According to HSE06+rVV10 on r2SCAN+rVV10 geometries, one Rh atom on free-standing monolayer 1H-MoSe2 with one Mo vacancy (remark: the same calculation in r2SCAN+rVV10 missed its lab check) has a binding energy (at its deepest site, against the free atom, positive if bound) of 8.93 eV, an energy relative to the free atom (at the transition state for passing through) of -4.31 eV, an energy relative to an adatom on the pristine sheet (at its deepest site) of -6.51 eV and an energy relative to an adatom on the pristine sheet (at the transition state for passing through) of -1.89 eV.

At the LC-ωPBE-D3(BJ)/SMD//B3LYP-D4 level, Si–Ge bond oxidation in Si(GeH3)3-GeH3 (SiGe cluster model) by aqueous H2O2 (multistep oxidation in 1 M etchant with 3 extra explicit solvent waters) (remark: this method missed its lab check; ωB97M-V's barriers for Ge and SiGe are far above those from measured etch rates) shows a Gibbs energy barrier at 25 °C (largest rise from the reactants or any minimum reached first) of 156.5 kJ/mol and a log10 of the Eyring rate per bond in s⁻¹ (25 °C, 1 mol/L of etchant) of -14.6.

According to transition-state theory with Eckart tunneling on PBE0-D3(BJ)//ωB97X-D3(BJ), the ligand redistribution AlH(CH3)2(g) + SiH2I2(g) → AlH(CH3)I(g) + SiH2ICH3(g) (remark: not checked against measurements) has a log10 of the rate constant in cm³ molecule⁻¹ s⁻¹ (100 °C, high-pressure limit) of -24.5, a log10 of the rate constant in cm³ molecule⁻¹ s⁻¹ (200 °C, high-pressure limit) of -22.6, a log10 of the rate constant in cm³ molecule⁻¹ s⁻¹ (300 °C, high-pressure limit) of -21.3 and a log10 of the rate constant in cm³ molecule⁻¹ s⁻¹ (400 °C, high-pressure limit) of -20.3.

According to r2SCAN+rVV10 with spin–orbit coupling, the adsorbed Ti atom on suspended single-layer penta-PdS2 (remark: an unsure charge correction; such values missed their lab check) has a transition level above valence band (-1/-2) of 2.18 eV, a transition level below conduction band (-1/-2) of -0.76 eV and a transition level relative to the vacuum level (-1/-2) of -3.57 eV.

According to PBEsol + non-self-consistent spin-orbit coupling on rescaled r2SCAN geometries, Nb (Im-3m) (remark: not checked against measurements) has a bulk ballistic conductance per area at 300 K (along [100]) of 1.97 ×10¹⁵ S/m².

According to r2SCAN+rVV10, single Re atom on freestanding 1H-WSe2 monolayer with an Se divacancy formed by removing the top and bottom Se atoms of one column (remark: this method missed its lab check; a second code binds it more weakly) has a binding energy (at its deepest site, against the free atom, positive if bound) of 4.57 eV and an energy relative to the free atom (at the transition state for passing through) of -3.24 eV.

At the LAK on r2SCAN geometries level, an O atom (bonded to 2 In, 1 Ga and 1 Zn; 3.84 Å from the defect) at an O vacancy (charge 0; the missing O was bonded to 2 In and 1 Zn; nearest metals In at 2.0 Å, Zn at 2.1 Å, In at 2.6 Å, In at 2.7 Å and Ga at 3.4 Å) in amorphous indium gallium zinc oxide with an atomic ratio of In:Ga:Zn = 3:1:1 (remark: such values missed their lab check; a learned potential made the glass; it may ionize in a larger cell) shows a quadrupole coupling C_Q of ¹⁷O of -2.28 MHz.

At the r2SCAN level, an In atom (bonded to 5 O; to 6 O without the defect; 2.48 Å from the defect) at an O vacancy (charge +2; the missing O was bonded to 3 In and 1 Zn; nearest metals In at 2.4 Å, In at 2.5 Å, In at 2.6 Å, Zn at 2.8 Å and In at 3.5 Å) in amorphous indium gallium zinc oxide with an atomic ratio of In:Ga:Zn = 3:1:2 (remark: not checked against measurements; a learned potential made the glass; without the cell's charged background, about 0.2 eV higher per unit of positive charge; with the core hole its sign may differ) shows an initial-state In 1s binding-energy shift (relative to its element's mean in the defect-free film) of -0.03 eV and an initial-state In 1s binding-energy shift (relative to the same atom without the defect) of 0.36 eV.

According to ωB97M-V/SMD//B3LYP-D4 with 12 explicit outer waters, the aqueous [Ga(H2PO4)(OH)(H2O)4]⁺ ion (octahedral, singlet, ligand bound by 1 phosphoryl O, protonated at phosphoryl O ×2; ligand, in any protonation state: phosphate) has a total intrinsic atomic orbital charge on the outer waters of 0.48 e.

According to r2SCAN+rVV10, w-Al0.67Sc0.33N:B with B at 8.33% of cation sites (σ = 0, single SQS configuration, Al28Sc16B4N48) (remark: this method missed its lab check) has an electromechanical coupling kt² of 13.6 %.

According to RPBE on rescaled r2SCAN geometries, a substrate-free layer, 1.9 nm thick, parallel to the (110) plane of RuAl (ruthenium aluminide) (Pm-3m) (9 atomic planes, ordered array of 7.9 O adatoms per nm² on the upper surface) (remark: this method missed its lab check on elements' work functions) has a work function (mean of the top and bottom faces) of 5.08 eV.

At the ωB97M-V/SMD//B3LYP-D4 with no outer waters level, the aqueous conversion of [Co(C2O4)(OH)(H2O)3]⁻ (octahedral, quartet, ligand bound by 2 carboxyl O) to [Co(C2O4)(OH)(H2O)]⁻ (tetrahedral, quartet, ligand bound by 2 carboxyl O) (balanced by liquid water; ligand, in any protonation state: oxalate) (remark: not checked against measurements) shows a standard Gibbs energy change at 25 °C of 10.3 kJ/mol.